DFT results

| compound | space group | theory | ω_p [eV] | rms electron group velocity at E_F [×10⁵ m/s] | interconnect figure of merit ρλ [×10⁻¹⁶ Ω m²] | lowest free-carrier plasma energy [eV] | maximum plasma energy ħω_p [eV] | product of resistivity and electron mean free path along the most favourable axis [×10⁻¹⁶ Ω m²] |
|---|---|---|---|---|---|---|---|---|
| PdPtAl | P63/mmc | r2SCAN | 5.52 | 8.85 | 14.4 | 3.90 | 6.17 | 11.6 |